Q: What does RPBE//rev-vdW-DF2 give for O2* ⟶ 2 O* on TaSi2(10-12) with Si termination (remark: it probably has a faster way to split; no saddle, as the path falls straight to the products; a reactant or product has no intact minimum)?
A: The energy of the proposed path's top relative to the gas-phase reactant is -2.07 eV.

Q: What does r2SCAN+rVV10//rev-vdW-DF2 give for SiH2F2(a) → SiHF2(a) + H(a) on the Ir(111) facet (remark: the same calculation in rev-vdW-DF2 missed its lab check; it probably has a faster way to split; no saddle, as the path falls straight to the products; a reactant or product has no intact minimum)?
A: The energy of the proposed path's top relative to the gas-phase reactant is -1.66 eV.